At the vdW-DF-cx level, the (100) surface plane of orthorhombic K2PdTe2 (Immm, No. 71) (film 10.0 angstroms in thickness) (remark: doubtful) shows a workfunction of 3.31 eV.

At the PET-OMat-S (machine-learned potential) level, tetragonal ordered Hf0.5Zr0.5NbSn (I4mm, No. 107) shows a bulk modulus K of 123 GPa.

According to vdW-DF2, triclinic AgZnInS3 (P1, No. 1) has an average volume per atom of 25.4 Å³ per atom.

According to MACE-MPA-0 (machine-learned potential), a neutral Sc antisite on the Mn site (ScMn) in orthorhombic ScMnAl (Imma, No. 74) (relative to the pure elements, supercell of 36 atoms) has a formation energy of 0.71 eV.

At the HSE06+D3(BJ) level, orthorhombic ordered TaMo0.5W0.5S4 (Pmm2, No. 25) shows an average volume per atom of 17.5 Å³ per atom.

At the vdW-DF-cx level, Au2InBi (P-6m2) shows a density of states within about 0.4 eV of the Fermi energy of 0.387 states/eV per atom.

At the r2SCAN+D3(BJ) level, Ge substituting for Ga in InGaSSe (C2/m) (1 in 6) shows a substitution energy E_sub of 1.55 eV.

At the PBEsol level, triclinic Ti4Nb2Mo (P-1, No. 2) shows an average volume per atom of 16.5 Å³ per atom.